rocksalt tin antimonide (No. 225) | a learned potential, on slabs that it relaxed and DFT didn't | mean surface energy γ of the equilibrium morphology (slabs relaxed by ML force field, not by DFT) 0.561 J m-2 | area fraction of the dominant facet family in the Wulff shape (MLIP-relaxed slabs, no DFT relaxation) 61 % | Wulff shape flatness (MLIP-relaxed slabs, no DFT relaxation) 1 | elongation of the Wulff polyhedron based on surface slabs relaxed by a machine-learned force field instead of DFT 1 | Wulff shape sphericity (MLIP-relaxed slabs, no DFT relaxation) 0.92
CoNi7Si8(110) surface (No. 2), ISPIN = 1 | DFT-PBEsol | work function 5.1 eV